First-principles data

reaction Ru(C2H5)Cp(CO)2* → Ru(C2H5)Cp(CO)* + CO* on Ru(0001) precovered with 3.8 NH per nm², in-plane cell area 1.59 nm² | harmonic transition-state theory on optB88-vdW//rev-vdW-DF2 (remark: the same calculation in rev-vdW-DF2 missed its lab check on clean surfaces' barriers; may be too fast, as any rise to the separated fragments isn't counted) | log₁₀ of the forward rate constant k_f (s⁻¹) at 200 °C: 9.4 | log₁₀ of the forward rate constant k_f (s⁻¹) at 300 °C: 10.0 | log₁₀ of the forward rate constant k_f (s⁻¹) at 400 °C: 10.5 | log10 of the probability of reaction per impinging gas molecule at 300 °C, provided the layer does not block it: 0.0
SiCl2F(ads) → SiCl2(ads) + F(ads) on Si-terminated C54-phase TiSi2(111) | harmonic transition-state theory on rev-vdW-DF2 (remark: this method missed its lab check on barriers) | log₁₀ of the forward rate constant k_f (s⁻¹) at 200 °C: 8.1 | log₁₀ of the forward rate constant k_f (s⁻¹) at 300 °C: 8.9 | log₁₀ of the forward rate constant k_f (s⁻¹) at 400 °C: 9.4 | log10 of the site-normalized backward rate constant in s⁻¹ at unit coverages, 300 °C: 11.2
decomposition of surface-bound Co(NO) to Co* and NO* on Si-terminated CoSi2 (111) | harmonic transition-state theory on optB88-vdW//rev-vdW-DF2 (remark: the same calculation in rev-vdW-DF2 missed its lab check on barriers; an earlier saddle may be higher) | log₁₀ of the forward rate constant k_f (s⁻¹) at 200 °C: -3.5 | log₁₀ of the forward rate constant k_f (s⁻¹) at 300 °C: -0.8 | log₁₀ of the forward rate constant k_f (s⁻¹) at 400 °C: 1.1 | log10 of the site-normalized backward rate constant in s⁻¹ at unit coverages, 300 °C: 8.9
the reaction Ta((CH3)3CN)(N(CH3)2)2N* → Ta((CH3)3CN)(N(CH3)2)N* + N(CH3)2* on N-terminated ε-TaN(10-11) | harmonic transition-state theory on r2SCAN+rVV10//rev-vdW-DF2 (remark: the same calculation in rev-vdW-DF2 missed its lab check on barriers) | log₁₀ of the forward rate constant k_f (s⁻¹) at 200 °C: 7.6 | log₁₀ of the forward rate constant k_f (s⁻¹) at 300 °C: 8.2 | log₁₀ of the forward rate constant k_f (s⁻¹) at 400 °C: 8.6 | log10 of the site-normalized backward rate constant in s⁻¹ at unit coverages, 300 °C: -0.5
H–Si bond scission in adsorbed SiH to give adatoms on bromine-precovered Mo(110) (6.2 Br atoms/nm²), in-plane cell area 1.12 nm² | harmonic transition-state theory on optB88-vdW//rev-vdW-DF2 (remark: the same calculation in rev-vdW-DF2 missed its lab check on clean surfaces' barriers) | log₁₀ of the forward rate constant k_f (s⁻¹) at 200 °C: 8.7 | log₁₀ of the forward rate constant k_f (s⁻¹) at 300 °C: 9.5 | log₁₀ of the forward rate constant k_f (s⁻¹) at 400 °C: 10.1 | log10 of the site-normalized backward rate constant in s⁻¹ at unit coverages, 300 °C: 8.9
Ta(CH3)3Cl2* + Si* → Ta(CH3)3Cl* + SiCl* on Si-terminated TaSi2(10-12) | harmonic transition-state theory on optB88-vdW//rev-vdW-DF2 (remark: the same calculation in rev-vdW-DF2 missed its lab check on barriers; a lower path, on which other bonds change too, may exist) | log10(k_f/s⁻¹) at 200 °C, per site at unit coverages: -2.0 | log10(k_f/s⁻¹) at 300 °C, per site at unit coverages: 0.6 | log10(k_f/s⁻¹) at 400 °C, per site at unit coverages: 2.5 | log10 of the site-normalized backward rate constant in s⁻¹ at unit coverages, 300 °C: -1.8
CHOH(ads) → CH(ads) + OH(ads) on W(110) | harmonic transition-state theory on RPBE//rev-vdW-DF2 | log₁₀ of the forward rate constant k_f (s⁻¹) at 200 °C: 13.0 | log₁₀ of the forward rate constant k_f (s⁻¹) at 300 °C: 13.0 | log₁₀ of the forward rate constant k_f (s⁻¹) at 400 °C: 13.1 | log10 of the site-normalized backward rate constant in s⁻¹ at unit coverages, 300 °C: -5.7
the reaction Sc(MeCp)3* → Sc(cyclo[C(CH2)CHCHCHCH])(MeCp)2* + H* on Al/Sc-terminated Al3Sc(111) | harmonic transition-state theory on rev-vdW-DF2 (remark: this method missed its lab check on barriers) | log₁₀ of the forward rate constant k_f (s⁻¹) at 200 °C: 2.1 | log₁₀ of the forward rate constant k_f (s⁻¹) at 300 °C: 4.1 | log₁₀ of the forward rate constant k_f (s⁻¹) at 400 °C: 5.5 | log10 of the reaction probability per gas-surface collision at 300 °C: -1.2
CHC(C)O* → CCO* + CH* on Rh(211) precovered with 16.9 O atoms/nm², in-plane cell area 1.07 nm² | harmonic transition-state theory on optB88-vdW//rev-vdW-DF2 (remark: the same calculation in rev-vdW-DF2 missed its lab check on clean surfaces' barriers; the surface itself rearranges; the layer rearranges into a higher form than its reference, and a lower one may exist; an adsorbed state may be short-lived; the layer has a lower arrangement that the search missed; may include a further rebuilding of the surface; the layer is metastable) | log₁₀ of the forward rate constant k_f (s⁻¹) at 200 °C: 6.7 | log₁₀ of the forward rate constant k_f (s⁻¹) at 300 °C: 8.0 | log₁₀ of the forward rate constant k_f (s⁻¹) at 400 °C: 8.9
dissociation step *CoH(PF3)2 → *CoH(PF3) + *PF3 on the (100) facet of CoSi terminated by both Co and Si | harmonic transition-state theory on rev-vdW-DF2 (remark: this method missed its lab check on barriers) | log₁₀ of the forward rate constant k_f (s⁻¹) at 200 °C: 4.2 | log₁₀ of the forward rate constant k_f (s⁻¹) at 300 °C: 5.6 | log₁₀ of the forward rate constant k_f (s⁻¹) at 400 °C: 6.7 | log10 of the site-normalized backward rate constant in s⁻¹ at unit coverages, 300 °C: 2.8
*CH2CCHCH + *O → *CH2CCHC + *OH on Ir(111) | harmonic transition-state theory on optB88-vdW//rev-vdW-DF2 (remark: the same calculation in rev-vdW-DF2 missed its lab check on barriers) | log10(k_f/s⁻¹) at 200 °C, per site at unit coverages: -0.5 | log10(k_f/s⁻¹) at 300 °C, per site at unit coverages: 1.9 | log10(k_f/s⁻¹) at 400 °C, per site at unit coverages: 3.6 | log10 of the site-normalized backward rate constant in s⁻¹ at unit coverages, 300 °C: 4.4
dissociation of adsorbed MoN(PF3)2 into adsorbed Mo(PF3)2 and N on Mo/N-terminated β-Mo2N(001) | harmonic transition-state theory on optB88-vdW//rev-vdW-DF2 (remark: the same calculation in rev-vdW-DF2 missed its lab check on barriers) | log₁₀ of the forward rate constant k_f (s⁻¹) at 200 °C: 7.7 | log₁₀ of the forward rate constant k_f (s⁻¹) at 300 °C: 8.6 | log₁₀ of the forward rate constant k_f (s⁻¹) at 400 °C: 9.2 | log10 of the site-normalized backward rate constant in s⁻¹ at unit coverages, 300 °C: 6.0
dissociation of adsorbed CH3N(C)CHCN(CH2)CH3 into adsorbed CH3N(C)CHCN(CH)CH3 and H on Co(0001) | harmonic transition-state theory on rev-vdW-DF2 (remark: this method missed its lab check on barriers) | log₁₀ of the forward rate constant k_f (s⁻¹) at 200 °C: 9.9 | log₁₀ of the forward rate constant k_f (s⁻¹) at 300 °C: 10.5 | log₁₀ of the forward rate constant k_f (s⁻¹) at 400 °C: 10.9 | log10 of the site-normalized backward rate constant in s⁻¹ at unit coverages, 300 °C: 7.6
dissociation of adsorbed CO into adsorbed C and O atoms on the Al/Rh-terminated RhAl(110) surface | harmonic transition-state theory on r2SCAN+rVV10//rev-vdW-DF2 (remark: the same calculation in rev-vdW-DF2 missed its lab check on barriers) | log₁₀ of the forward rate constant k_f (s⁻¹) at 200 °C: -17.9 | log₁₀ of the forward rate constant k_f (s⁻¹) at 300 °C: -12.7 | log₁₀ of the forward rate constant k_f (s⁻¹) at 400 °C: -9.0 | log10 of the site-normalized backward rate constant in s⁻¹ at unit coverages, 300 °C: 0.4 | log10 of the reaction probability per gas-surface collision at 300 °C: -10.8
OCH(O)NCHO(ads) → NCHO(ads) + HCOO(ads) on Cu(111) | harmonic transition-state theory on optB88-vdW//rev-vdW-DF2 (remark: the same calculation in rev-vdW-DF2 missed its lab check on barriers) | log₁₀ of the forward rate constant k_f (s⁻¹) at 200 °C: 9.0 | log₁₀ of the forward rate constant k_f (s⁻¹) at 300 °C: 9.8 | log₁₀ of the forward rate constant k_f (s⁻¹) at 400 °C: 10.3 | log10 of the site-normalized backward rate constant in s⁻¹ at unit coverages, 300 °C: 3.4
elementary step W(CH3)3* + * → W(CH3)2* + CH3* on tetragonal WSi2(112) with Si termination | harmonic transition-state theory on r2SCAN+rVV10//rev-vdW-DF2 (remark: the same calculation in rev-vdW-DF2 missed its lab check on barriers; the saddle has no imaginary mode on a rigid slab; further bonds break past the saddle) | log₁₀ of the forward rate constant k_f (s⁻¹) at 200 °C: 9.7 | log₁₀ of the forward rate constant k_f (s⁻¹) at 300 °C: 10.2 | log₁₀ of the forward rate constant k_f (s⁻¹) at 400 °C: 10.6 | log10 of the site-normalized backward rate constant in s⁻¹ at unit coverages, 300 °C: -9.5